Computed values

formula; case; functional; remark; CTL (+1/0) relative to the m-HfO2 VBM [eV]
H interstitial defect in the vicinity of the monoclinic HfO2(001)/a-SiO2 interface; 2.3 Å from interface 2 on the monoclinic HfO2 side, bound to 1 O in charge state +1 and 2 Hf in charge state -1; HISS; "one site in one model; one charge is only metastable; its depth differs with its charge; the same calculation in HSE06 missed its lab check"; 7.20